Calculated properties

We ran r2SCAN meta-GGA on rhombohedral Al₂In₃PSb₄ (space group R3m) and found that its cell parameter a is 4.438 Å, its unit cell dimension c is 54.26 Å, its density is 4.932 g/cm^3, its mean nearest-neighbour distance is 2.645 Å, its shortest P–X distance (X in the first shell) is 2.366 Å and its first-shell P bond distance (max.) is 2.668 Å.
We ran DFT-LDA on tetragonal CuPtMg₄ (space group I422) and found that its frequency of the lowest Γ-point optical mode (negative values denote imaginary frequencies) is 136.3 1/cm.
We ran r2SCAN meta-GGA on hexagonal Li3P (space group P63/mmc) (remark: doubtful) and found that its cell parameter a is 4.214 Å, its mean nearest-neighbour distance is 2.466 Å, its shortest P–X distance (X in the first shell) is 2.433 Å and its first-shell P bond distance (max.) is 2.735 Å. In experiments on it, a = 4.273, c = 7.594 Å (Na3As type).
We ran PET-OMat-S (machine-learned potential) on orthorhombic ordered Mg₀.₈Zn₀.₂O (space group Immm) and found that its frequency of the lowest Γ-point optical mode (negative values denote imaginary frequencies) is 130.1 1/cm, its mean κ_lat (T = 300 K) is 14.14 W m⁻¹ K⁻¹ and its average lattice thermal conductivity of the isotopically pure crystal at 300 K is 14.61 W m⁻¹ K⁻¹.